Calculated properties

Mg3ZnAl3Si2 in P-62m, No. 189 by r2SCAN -> calculated band gap 0.00 eV
AgI in R3m, No. 160 by HSE06 -> calculated band gap 1.97 eV [measured: AgI (wurtzite, P63mc): band gap = 2.8 eV (300 K)]
MgRuGe in P4/nmm, No. 129 by r2SCAN -> calculated band gap 0.00 eV
NaZnAs in P4/nmm by r2SCAN -> calculated band gap 0.94 eV